Computed values

crystal & symmetry & theory & bulk modulus B [GPa] & elastic shear modulus [GPa] & Young's modulus [GPa] & lab value \\
\hline
BiRhTe & P21/c & r2SCAN+rVV10 & 104 & 53 & 135 & - \\
CoRhO2(OH)2 & No. 12 & r2SCAN+rVV10 & 179 & 59 & 160 & - \\
CsAsO2 & No. 57 & r2SCAN+rVV10 & 20 & 10 & 25 & - \\
Ac2PoO2 & I4/mmm & r2SCAN+rVV10 & 66 & 36 & 90 & - \\
LiBa2LuSi2 & No. 115 & r2SCAN+rVV10 & 38 & 21 & 54 & - \\
InHfS2 & No. 166 & r²SCAN & 38 & 16 & 41 & - \\
Be & P63/mmc & r²SCAN & 125 & 168 & 348 & bulk modulus 114.4 GPa (hcp, 298 K, self-consistent average of single-crystal elastic constants), shear modulus 145 GPa (298 K), Young's modulus 310 GPa (fibre) \\
NiSe2 & No. 227 & r2SCAN+rVV10 & 51 & 21 & 54 & - \\